Simulation summary

ordered Zr0.5Ti0.5Si2 (110) [F222], 8.6 Å thick layer by PBE → E_surf 2.0 J/m²
ScAg2 (100) [I4/mmm], 5.4 Å thick layer by PBE → E_surf 1.4 J/m²
β-Ge3N4 [P63/m], (0001) surface, 7.8 Å film by PBE → E_surf 1.9 J/m²
zinc-blende aluminum antimonide (110), 10.9 Å thick layer by LAK → E_surf 0.7 J/m²
β1-NiZn (110) [P4/mmm], 5.7 Å thick layer by PET-OMat-S (machine-learned potential) → E_surf 1.6 J/m²
In2AlSb3 [I-4m2], (100) surface, 4.6 Å film by PET-OMAD-S (machine-learned potential) → E_surf 0.4 J/m²
tetragonal yttrium oxyfluoride (100), 3.8 Å thick layer by PET-OMat-S (machine-learned potential) → E_surf 0.8 J/m²
LiNbS3 (11-20) [R-3], 9.2 Å thick layer by PBEsol → E_surf 0.4 J/m²
RuPt [P-6m2], (11-20) surface, 6.8 Å film by PBEsol → E_surf 2.7 J/m²
α-MoB2 [P6/mmm], (11-20) surface, 10.6 Å film by SevenNet-0 (machine-learned potential) → E_surf 1.1 J/m²
Sn2AsI [R-3m], (11-20) surface, 8.5 Å film by PBE (remark: doubtful: it includes the strain energy of another functional's geometry) → E_surf 0.2 J/m²
Ta2NbN3 (10-10) [P-62m], 13.5 Å thick layer by PBEsol → E_surf 3.6 J/m²
Pb3Cd2S3Te2 (11-20) [R3m], 4.2 Å thick layer by PBEsol → E_surf 0.2 J/m²
Hf2TiCN2 (11-20) [P3m1], 9.5 Å thick layer by SevenNet-0 (machine-learned potential) → E_surf 2.5 J/m²
Li2TaNbO6 (11-20) [R-3], 5.2 Å thick layer by r2SCAN+D3(BJ)-ATM → E_surf 1.2 J/m²
MgBi2TiO6 (11-20) [R-3], 11.3 Å thick layer by LAK (remark: doubtful: it includes the strain energy of another functional's geometry) → E_surf 1.0 J/m²
hcp scandium (10-10), 14.4 Å thick layer by PBEsol (remark: doubtful: it includes the strain energy of another functional's geometry) → E_surf 1.3 J/m²
Zr3C2 (0001) [R-3c], 10.7 Å thick layer by PET-OMAD-S (machine-learned potential) → E_surf 0.6 J/m²
cubic zirconium nitride (110), 6.4 Å thick layer by PBE → E_surf 2.7 J/m²
Nb5VN3 (010) [Cm], 13.7 Å thick layer by PBE → E_surf 2.7 J/m²
FeB-type hafnium monosilicide (100) [Pnma], 13.8 Å thick layer by r2SCAN+rVV10 (remark: doubtful: it includes the strain energy of another functional's geometry) → E_surf 2.8 J/m²
ThGeTe (100) [I4/mmm], 6.3 Å thick layer by PBEsol (remark: doubtful: the cells may differ in a second way, such as a distortion that only some of them made, so their differences needn't come from the stated change) → E_surf 1.1 J/m²
WGeSi (100) [I4mm], 6.5 Å thick layer by optB86b-vdW (remark: doubtful: it includes the strain energy of another functional's geometry) → E_surf 2.6 J/m²
PtNiGeSi (010) [Pmc2_1], 5.9 Å thick layer by PBEsol → E_surf 2.0 J/m²